{"formula": "Be4Ni5P", "sg": "P4/m", "xc": "DFT-r2SCAN", "mass per unit volume [g/cm³]": 6.52, "cohesion energy [eV per atom]": 4.59, "DOS(EF) [per eV per atom]": 0.505}
{"formula": "GaIrTi", "sg": "P63/mmc", "xc": "DFT-PBE", "V/N [Å³/atom]": 15.0}